formula & functional & remark & 0 K thermochemical threshold energy [eV] \\
\hline
the gas-phase dissociative ionization e⁻ + HCS → CS⁺ + H + 2 e⁻ & ωB97M-V//ωB97X-D3(BJ) & not checked against measurements & 13.61 \\
gas-phase electron-impact dissociative ionization e + IrH(CO)3 → Ir(CO)3⁺ + H + 2e & ωB97M-V//ωB97X-D3(BJ) & not checked against measurements & 10.95 \\
gas-phase dissociative ionization e⁻ + TiF(NMe2) → Ti(NMe2)⁺ + F + 2 e⁻ & PBE0-D3(BJ)//ωB97X-D3(BJ) & not checked against measurements & 12.27 \\
gas-phase dissociative electron attachment e⁻ + Ta(NEtMe) → Ta⁻ + NEtMe & B2GP-PLYP-D3(BJ)//ωB97X-D3(BJ) & not checked against measurements; spin-contaminated; an atom's spin-orbit lowering may be too small & 3.79 \\
gas-phase DI process e⁻ + CoCl2(C2H4) → 2e⁻ + CoCl2⁺ + C2H4 & r2SCAN-D4//ωB97X-D3(BJ) & not checked against measurements & 10.62 \\
F-loss channel forming TeF4⁻ in DEA to gaseous TeF5 & CCSD(T)//ωB97X-D3(BJ) & not checked against measurements & -0.13 \\
Br-loss channel forming SiFBr2⁻ in DEA to gaseous SiFBr3 & PBE0-D3(BJ)//ωB97X-D3(BJ) & not checked against measurements & 1.00 \\
polar dissociation of an isolated V(O)H molecule to VH⁺ and O⁻ by electron impact & PBE0-D3(BJ)//ωB97X-D3(BJ) & not checked against measurements & 11.82 \\
F-loss channel forming TaF(NH2)⁻ in DEA to gaseous TaF2(NH2) & r2SCAN-D4//ωB97X-D3(BJ) & not checked against measurements; a ground state's spin is unsure & 6.01 \\
gas-phase dissociative electron attachment e⁻ + BH2(NEt2) → BH(NEt2)⁻ + H & r2SCAN-D4//ωB97X-D3(BJ) & not checked against measurements & 4.52 \\
the gas-phase ion-pair formation e⁻ + SnCl2(NEtMe) → SnCl(NEtMe)⁺ + Cl⁻ + e⁻ & ωB97M-V//ωB97X-D3(BJ) & not checked against measurements & 6.43 \\
gas-phase dissociative electron attachment e⁻ + AlMe(SH) → AlMe + SH⁻ & PBE0-D3(BJ)//ωB97X-D3(BJ) & not checked against measurements & 0.52 \\